Simulation summary

When a neutral vacancy on the chlorine sublattice (V$_\text{Cl}$) in RuCs$_2$Cl$_2$Br$_4$ (I4/mmm, no. 139) (36-atom cell) is calculated with r2SCAN, the M$_{tot}$ per cell is 7 μ_B and the maximum site-projected spin moment is 1.375 μ_B.
We ran BLYP+D3 on a neutral vacancy on the fluorine sublattice (V$_\text{F}$) in AlBaLiF$_6$ (P312, no. 149) (27-atom cell) and found that its M$_{tot}$ per cell is 1 μ_B and its maximum site-projected spin moment is 0.439 μ_B.
We ran r2SCAN on a tin dopant on a gallium site (Sn$_\text{Ga}$) (site 1 of 3) in ordered Ga$_{0.5}$Al$_{0.5}$As (P3m1, no. 156) (1 in 12) (remark: doubtful) and found that its M$_{tot}$ per cell is 0.333 μ_B and its maximum site-projected spin moment is 0.029 μ_B.
When a molybdenum dopant on an indium site (Mo$_\text{In}$) in tetragonal InAgS$_2$ (1 in 8) is calculated with PBEsol, the M$_{tot}$ per cell is 1.072 μ_B and the maximum site-projected spin moment is 0.742 μ_B.
When a neutral Ni vacancy in Na2NiVF7 (Imma) (44-atom cell) is calculated with r2SCAN+rVV10 (remark: not the ground state), the M$_{tot}$ per cell is 12 μ_B and the maximum site-projected spin moment is 1.750 μ_B.
When N substituting for O (site 1 of 3) in AlHfNbO6 (P42nm) (4.17% N) is calculated with r2SCAN+D3(BJ)-ATM, the M$_{tot}$ per cell is 1 μ_B and the maximum site-projected spin moment is 0.687 μ_B.
When Ge substituting for As (site 1 of 2) in Ga5As3Se3 (Pmm2) (1 in 12) is calculated with r2SCAN+D3(BJ)-ATM (remark: doubtful: the moment doesn't fit the electron count, so bands are partly filled on this k-mesh), the M$_{tot}$ per cell is 0.778 μ_B and the maximum site-projected spin moment is 0.119 μ_B.
We ran LDA on neutral interstitial actinium (Ac$_\text{i}$) in AcOBr (P4/nmm, no. 129) (24-atom cell) and found that its M$_{tot}$ per cell is 0.988 μ_B and its maximum site-projected spin moment is 0.231 μ_B.
We ran PBEsol on H substituting for O (site 3 of 4) in Ca3Mn2O7 (Cmc21) (1 in 28) (remark: not the ground state; doubtful: the moment doesn't fit the electron count, so bands are partly filled on this k-mesh) and found that its M$_{tot}$ per cell is 24.78 μ_B and its maximum site-projected spin moment is 2.679 μ_B.
We ran r2SCAN+D3(BJ) on an indium dopant on a selenium site (In$_\text{Se}$) in SeO$_2$ (P2$_1$2$_1$2$_1$, no. 19) (1 in 8) and found that its M$_{tot}$ per cell is 1 μ_B and its maximum site-projected spin moment is 0.194 μ_B.
When an iron dopant on a manganese site (Fe$_\text{Mn}$) in H$_2$MnSeO$_5$ (C2/c, no. 15) (1 in 4) is calculated with PBEsol (remark: not the ground state), the M$_{tot}$ per cell is 19 μ_B and the maximum site-projected spin moment is 4.201 μ_B.
When a chlorine dopant on an iodine site (Cl$_\text{I}$) (4-fold site) in monoclinic EuI$_2$ (1 in 16) is calculated with r2SCAN, the M$_{tot}$ per cell is 56 μ_B and the maximum site-projected spin moment is 6.984 μ_B.